When CoMnO₄ (Pmc2₁) is calculated with r²SCAN+U+rVV10, the hole mass (along b) is 3.2 m_e, the hole mass (along c) is 4.4 m_e and the hole mass (along a) is 4.5 m_e.
When Ni₅(TeO₃)₄Br₂ (C2/c) is calculated with r²SCAN+U+rVV10, the hole mass (at 11° from the normal to the ab plane) is 1.4 m_e, the hole mass (along b) is 5.3 m_e and the hole mass (at 11° from a) is 8.1 m_e.
When CsLaSnSe3 (P21/m) is calculated with r²SCAN+rVV10, the hole mass (along b) is 0.45 m_e, the hole mass (at 2° from [101]) is 4.1 m_e and the hole mass (at 12° from [10−1]) is 41 m_e.
When C15H13NO5S (P-1) is calculated with r²SCAN+rVV10, the hole mass (at 4° from a) is 2.2 m_e and the hole mass (at 4° from the normal to the ac plane) is 26 m_e.
We ran r²SCAN on CuTiO3 (P-1) and found that its hole mass (at 14° from [11−1]) is 1.5 m_e, its hole mass (at 17° from [101]) is 2.2 m_e and its hole mass (at 15° from the normal to the ac plane) is 13 m_e.
We ran r²SCAN+rVV10 on CsKHfSe₃ (C2/c) and found that its hole mass (at 18° from [10−1]) is 0.61 m_e and its hole mass (at 14° from [101]) is 1.3 m_e.
When Ba3SeS2 (P-3m1) is calculated with r²SCAN+rVV10, the hole mass (in the ab plane) is 1.1 m_e and the hole mass (along c) is 1.2 m_e.
When C₄H₂P₂OCl₄ (P4̄2₁m) is calculated with r²SCAN+rVV10, the hole mass (in the ab plane) is 11 m_e.
We ran r²SCAN+rVV10 on K₂SiP₂ (Ibam) and found that its hole mass (along c) is 0.46 m_e, its hole mass (along b) is 2.2 m_e and its hole mass (along a) is 8.1 m_e.
When Na2Cu2PaSe4 (C2/m) is calculated with r²SCAN, the hole mass (at 2° from a) is 33 m_e and the hole mass (along b) is 38 m_e.
When ScPSe₄ (P1̄) is calculated with r²SCAN+rVV10, the hole mass (at 11° from the normal to the ac plane) is 0.65 m_e, the hole mass (at 19° from c) is 2.0 m_e and the hole mass (at 16° from a) is 6.7 m_e.
We ran r²SCAN+rVV10 on C₁₄H₁₁Cl₃N₄O₂ (P1̄) and found that its hole mass (at 2° from a) is 3.8 m_e and its hole mass (at 18° from the normal to the ab plane) is 47 m_e.
We ran r²SCAN on PbAlAtO6 (P312) and found that its hole mass (in the ab plane) is 0.98 m_e and its hole mass (along c) is 0.49 m_e.
When Ca2BiSbO6 (R-3) is calculated with r²SCAN, the hole mass (in the ab plane) is 2.2 m_e and the hole mass (along c) is 1.9 m_e.
When C₁₂H₁₀Cl₂N₂Zn (P1̄) is calculated with r²SCAN+rVV10, the hole mass (at 22° from [1−1−1]) is 1.4 m_e and the hole mass (at 3° from [111]) is 3.2 m_e.
When RbNaCoO3 (C2/c) is calculated with r²SCAN+U, the hole mass (along c) is 4.4 m_e, the hole mass (along b) is 17 m_e and the hole mass (normal to the bc plane) is 30 m_e.
We ran r²SCAN+rVV10 on Ca₃Ga₂Cl₈ (C2/m) and found that its hole mass (at 7° from a) is 1.7 m_e, its hole mass (at 7° from the normal to the ab plane) is 3.9 m_e and its hole mass (along b) is 7.8 m_e.
When C₁₉H₂₀Ru (P1̄) is calculated with r²SCAN+rVV10, the hole mass (at 6° from [101]) is 11 m_e.
We ran r²SCAN+rVV10 on SrCa2AsCl3 (P4/mmm) and found that its hole mass (in the ab plane) is 0.85 m_e and its hole mass (along c) is 0.21 m_e.
When RbBa(CO₃)F (P6̄m2) is calculated with r²SCAN, the hole mass (in the ab plane) is 4.0 m_e.
We ran r²SCAN on Cs2Zn2O3 (C2/m) and found that its hole mass (along a) is 1.4 m_e, its hole mass (along b) is 1.9 m_e and its hole mass (normal to the ab plane) is 32 m_e.
When CsLiNpTe₃ (Cmcm) is calculated with r²SCAN+rVV10, the hole mass (along b) is 1.8 m_e, the hole mass (along a) is 2.3 m_e and the hole mass (along c) is 2.6 m_e.
When CsMgSbTe3 (Cmc21) is calculated with r²SCAN+rVV10, the hole mass (along a) is 0.29 m_e, the hole mass (along c) is 0.55 m_e and the hole mass (along b) is 0.84 m_e.
When CdZn₂AsI₃ (Pm) is calculated with r²SCAN+rVV10, the hole mass (along b) is 0.19 m_e, the hole mass (at 8° from [10−1]) is 1.9 m_e and the hole mass (at 3° from [101]) is 2.2 m_e.